DFT results

| Formula | Symmetry | Functional | Result |
|---|---|---|---|
| Na3TlCl6 | C2 | r2SCAN+rVV10 | formation energy relative to the convex hull 4 meV/atom; cohesive energy of the solid 3.02 eV per atom; density ρ 3.18 g/cm³; ΔHf (incl. SOC) -1.651 eV per atom |
| LaAu12Al6 | R-3m | r2SCAN meta-GGA | average QTAIM atomic volume of La 23.4 Å^3; average QTAIM atomic volume of Au 24.1 Å^3; average QTAIM atomic volume of Al 7.0 Å^3 |
| LaNiIr | C2/m | r2SCAN meta-GGA | enthalpy of formation -0.49 eV per atom |
| Cr(PO4)F | P-1 | HSE06 hybrid DFT | calculated min. direct gap 1.52 eV |
| AgPbPuSe3 | P21/m | r2SCAN+rVV10 | average QTAIM atomic volume of Ag 18.9 Å^3; average QTAIM atomic volume of Pb 25.4 Å^3; average QTAIM atomic volume of Pu 21.1 Å^3; average QTAIM atomic volume of Se 31.2 Å^3 |
| Ac2IrHg | R-3m | r2SCAN meta-GGA | CIE 1976 lightness 80; CIE 1976 a* coordinate -1; b* coordinate in CIELAB colour space 7; C* 7 |
| Hf3GeCN | P-3m1 | r2SCAN meta-GGA | average net Bader charge per Hf atom 1.78 e; average net Bader charge per Ge atom -1.19 e; average net Bader charge per C atom -2.15 e; average net Bader charge per N atom -2.00 e |
| Sr2Pd3Ag | P63/mmc | r2SCAN meta-GGA | real permittivity ε′ at 633 nm -1.2; imaginary part of the relative permittivity at 633 nm 17 |